DFT results

Q: What does r²SCAN give for H1 Ni4 Ti1 in #65?
A: The formation energy is -0.30 eV/atom.

Task: estimate the r²SCAN result for B4 Cd1 Nb1 Ti2 in #187.
Answer: formation energy -0.76 eV/atom

Task: estimate the optB86b-vdW result for Ba13O12 in I4/m.
Answer: formation energy -2.62 eV/atom

Task: estimate the HSE06 result for Be2BAsSe2 in Cmc21.
Answer: formation energy -0.50 eV/atom

Q: What does r²SCAN give for Mo1 N2 Zn1 in #194?
A: The formation energy is -0.42 eV/atom.

Q: What does r²SCAN give for Ag1 Au1 Ga2 Te4 in #82?
A: The formation energy is -0.30 eV/atom.

Q: What does r2SCAN+D4 give for 2H-VTe2?
A: The formation energy is -0.42 eV/atom.

Q: What does r²SCAN give for Ba2Fe4OS5 in P21?
A: The formation energy is -1.33 eV/atom.

Q: What does r2SCAN+U give for Mo3 O8 Ta1 Zn1 in #4?
A: The formation energy is -2.22 eV/atom.

Task: estimate the r2SCAN+rVV10 result for BeThN2 in R-3m.
Answer: formation energy -1.50 eV/atom

Q: What does r²SCAN give for Cu3 Ga2 Zn1 in #160?
A: The formation energy is -0.06 eV/atom.

Task: estimate the HSEsol result for PF3 in Pnma.
Answer: formation energy -2.48 eV/atom

Q: What does r²SCAN give for Zr3Zn2AlN in Fd-3m?
A: The formation energy is -0.90 eV/atom.

Task: estimate the r2SCAN+rVV10 result for ordered Na0.5Li0.5Ga in #63 (no spin).
Answer: formation energy -0.15 eV/atom

Q: What does r2SCAN+rVV10 give for Cd2 Ge1 Hg2 S6 in #9?
A: The formation energy is -0.48 eV/atom.

Q: What does r²SCAN give for H1 Nb4 Tc4 in #123?
A: The formation energy is -0.32 eV/atom.

Q: What does r2SCAN+rVV10 give for Pb2 S2 Se1 Sr1 in #71?
A: The formation energy is -1.26 eV/atom.

Task: estimate the r²SCAN result for Be3 N10 Si5 Zn2 in #24.
Answer: formation energy -1.18 eV/atom

Q: What does r2SCAN+rVV10 give for Hg2ZnAu2Te4 in I-42m?
A: The formation energy is -0.10 eV/atom.

Task: estimate the r²SCAN result for Ge1 O6 Pb2 Zr1 in #160.
Answer: formation energy -2.14 eV/atom

Task: estimate the r2SCAN+U result for Ag5 Ni2 O12 V3 in #5.
Answer: formation energy -1.39 eV/atom

Task: estimate the r²SCAN result for ordered Zr0.25Ti0.75 in #191.
Answer: formation energy 0.03 eV/atom

Task: estimate the r2SCAN+rVV10 result for AgMgHgAlO4 in P2/m.
Answer: formation energy -1.98 eV/atom

Task: estimate the r2SCAN+U result for Al6W3O16 in P-1.
Answer: formation energy -2.86 eV/atom

Task: estimate the r2SCAN+rVV10 result for Cd4 Cl15 Cu2 K5 Te8 W4 in #146.
Answer: formation energy -1.13 eV/atom

Q: What does r2SCAN+rVV10 give for Cu1 Ga2 in #225?
A: The formation energy is -0.10 eV/atom.

Task: estimate the r²SCAN result for Hf1 N5 Ti3 in #63.
Answer: formation energy -1.81 eV/atom

Q: What does r²SCAN give for O1 Zr2 in #164?
A: The formation energy is -1.92 eV/atom.

Q: What does r2SCANh give for Na1 Nb1 O3 in #163?
A: The formation energy is -2.71 eV/atom.
Experimentally, Na1 Nb1 O3 (Pbcm) has a formation enthalpy of -1315.9 kJ/mol (298 K).

Q: What does r²SCAN give for ScHfN2 in P63/mmc?
A: The formation energy is -2.04 eV/atom.

Task: estimate the r²SCAN result for ordered Sn1.75Si0.25O in #81.
Answer: formation energy -1.04 eV/atom

Task: estimate the r2SCAN+U result for Cr1 Nb1 O4 in #109.
Answer: formation energy -2.75 eV/atom